crystal & space group & method & result \\
\hline
CdSb2 & P43212 & r²SCAN+rVV10 shifted to the HSE06 gap & calculated onset above band gap 0.15 eV; onset of direct absorption at 10 per μm 1.77 eV; direct absorption at 589 nm 24 per μm; efficiency of an ideal solar cell 0.5 μm thick by direct absorption 29.3 % \\
tetragonal Sr2MgPd3Al4 & P-4m2, #115 & DFT-r2SCAN & states at the Fermi level per eV per atom of its element (Sr 4d) 0.67; states at the Fermi level per eV per atom of its element (Pd 4d) 0.25; states at the Fermi level per eV per atom of its element (Al 3p) 0.84 \\
tetragonal BaAc2Tl3 & P4/mmm, #123 & DFT-r2SCAN & permittivity at 633 nm (ε1) -12; permittivity at 633 nm (ε2) 20 \\
monoclinic CrO(AsO4) & P21/c, #14 & r²SCAN+U+rVV10 & electron mass (at 18° from c) 3.9 m_e; electron mass (at 18° from the normal to the bc plane) 7.3 m_e; electron mass (along b) 20 m_e \\
TaNi2Rh & Amm2 & DFT-r2SCAN & states at Fermi level with spin-orbit coupling 0.30 per eV per atom; cohesive energy with spin-orbit coupling 5.92 eV/atom \\
rhombohedral Y8P4Se3S & R-3m, #166 & DFT-r2SCAN & calculated band gap 0.00 eV \\
Ti15Si9C & P63mc & DFT-r2SCAN & states at the Fermi level per eV per atom of its element (Ti 3d) 0.86; states at the Fermi level per eV per atom of its element (Si 3p) 0.078; states at the Fermi level per eV per atom of its element (C 2p) 0.067 \\
C6H5AsN2S2 & P-1 & r²SCAN+rVV10 & elastic constant (C24) 0.8 GPa; elastic constant (C25) -0.4 GPa; elastic constant (C26) 5.9 GPa; elastic constant (C34) 3.4 GPa; elastic constant (C35) -1.5 GPa; elastic constant (C36) -2.8 GPa \\
monoclinic CsIBr6 & C2/m, #12 & r²SCAN+rVV10 & hole mass (at 22° from the normal to the ab plane) 0.40 m_e; hole mass (along b) 0.62 m_e; hole mass (at 8° from [10−1]) 4.7 m_e \\
C4HF3N2O & P21/c & DFT-HSE06 & calculated band gap 4.18 eV \\
orthorhombic BaLaAu2 & Pmn21, #31 & DFT-r2SCAN & colour CIELAB (L*) 75; colour CIELAB (a*) -3; colour CIELAB (b*) 24; colour CIELAB (C*) 24 \\
cubic CuAlCr4Te8 & F-43m, #216 & r²SCAN+rVV10 & largest spin moment within a sphere 3.14 μB; best other order less best altermagnet -63 meV per magnetic atom \\
trigonal K3PbMn2F9 & P-3m1, #164 & r²SCAN+U & calculated band gap 3.61 eV \\
orthorhombic YAlGeO5 & Pbam, #55 & r²SCAN shifted to the HSE06 gap & refractive index at 589 nm (along a) 1.85; refractive index at 589 nm (along b) 1.90; refractive index at 589 nm (along c) 1.87 \\
CBrF3 & P21/c & r²SCAN+rVV10 & electron effective mass 3.80 m_e \\
tetragonal Zr2PtGe2 & P4/mbm, #127 & DFT-r2SCAN & absorption of a small sphere in water (400 to 700 nm) 13 μm²/μm³; absorption of a small sphere in water (700 to 1350 nm) 4.4 μm²/μm³ \\
Sr2NiRhZn6 & Fm-3m & DFT-r2SCAN & states at the Fermi level 0.30 per eV per atom \\
tetragonal V5Mn4Ir & P4/mmm, #123 & DFT-r2SCAN & elastic constant (C11) 211 GPa; elastic constant (C12) 54.5 GPa; elastic constant (C13) 76.2 GPa; elastic constant (C33) 184 GPa; elastic constant (C44) 100 GPa; elastic constant (C66) 94.2 GPa \\
Cs2PdPu3O12 & R-3 & r²SCAN+U & field gradient Vzz (Cs) 1.93 ×10²¹ V/m²; field gradient's asymmetry (Cs) 0.00; quadrupole coupling size (Cs) 0.160 MHz; highest NQR line (Cs) 0.034 MHz \\
monoclinic AgGaOS & P21/c, #14 & DFT-r2SCAN & hole mass (along c) 1.0 m_e; hole mass (along b) 1.1 m_e; hole mass (normal to the bc plane) 7.1 m_e \\
tetragonal Ba2IrPt3Sn4 & P-4m2, #115 & DFT-r2SCAN & states at Fermi level with spin-orbit coupling 0.56 per eV per atom \\
orthorhombic InSnF3 & Cmcm, #63 & r²SCAN+rVV10 & shear modulus 10.6 GPa; Young's modulus 26.9 GPa; Poisson ratio 0.27; density 5.22 g/cm³; hydrostatic bulk modulus 16.2 GPa; universal anisotropy index 8.9 \\
Sr8In2Al & Immm & DFT-r2SCAN & colour CIELAB (L*) 77; colour CIELAB (a*) -1; colour CIELAB (b*) 5; colour CIELAB (C*) 5 \\
monoclinic MnCu5Au6 & P2/m, #10 & DFT-r2SCAN & volume 14.8 Å³/atom \\
orthorhombic Co2CuSnGe & Pmma, #51 & DFT-r2SCAN & formation energy 0.01 eV/atom \\
orthorhombic Rb2HgSe2 & Ibam, #72 & r²SCAN+rVV10 & electron effective mass 0.29 m_e \\
cubic TlTe2O6 & Fd-3m, #227 & DFT-r2SCAN & electrons per atom (filled shells, Te 5p) 1.2; band centre from the Fermi level (filled shells, Te 5p) -8.10 eV; electrons per atom (filled shells, O 2p) 4.8; band centre from the Fermi level (filled shells, O 2p) -4.87 eV \\
Hg2Te2O7 & C2/c & DFT-r2SCAN & electrons per atom (filled shells, O 2p) 5.1; band centre from the valence band top (filled shells, O 2p) -2.79 eV \\
orthorhombic Y2MnGe3 & Pmm2, #25 & DFT-r2SCAN & electrons per atom (filled shells, Y 4d) 2.1; band centre from the Fermi level (filled shells, Y 4d) -2.49 eV; electrons per atom (filled shells, Mn 3d) 5.6; band centre from the Fermi level (filled shells, Mn 3d) -3.13 eV; electrons per atom (filled shells, Ge 4s) 1.3; band centre from the Fermi level (filled shells, Ge 4s) -9.27 eV \\
YScSe3 & Imm2 & r²SCAN+rVV10 & mean Bader basin volume (Y) 14.8 Å³; mean Bader basin volume (Sc) 11.0 Å³; mean Bader basin volume (Se) 35.5 Å³ \\
tetragonal TaAgAu4 & P4/mmm, #123 & DFT-r2SCAN & absorption of a small sphere in water (400 to 700 nm) 21 μm²/μm³; absorption of a small sphere in water (700 to 1350 nm) 3.2 μm²/μm³ \\
orthorhombic BaLa2In2Se7 & Pbam, #55 & r²SCAN+rVV10 & shear modulus 28.0 GPa; Young's modulus 71.4 GPa; Poisson ratio 0.27; density 6.01 g/cm³; hydrostatic bulk modulus 52.1 GPa; universal anisotropy index 0.12 \\